DFT results

Crystal  Case  Method  Remark  C_Q(¹¹⁵In) [MHz]  Asymmetry parameter η of the electric field gradient tensor
amorphous InGaZnO4  In atom (bonded to 6 O; 3.46 Å from the defect) at interstitial H (charge -1; as H on metal; nearest metals Zn at 1.6 Å, In at 2.1 Å, Zn at 2.8 Å, In at 3.0 Å and Ga at 3.3 Å)  r²SCAN  such values missed their lab check, which had only other elements; a learned potential made the glass; usually not the lowest form at this charge; the sign means little, as η is near 1  199  0.98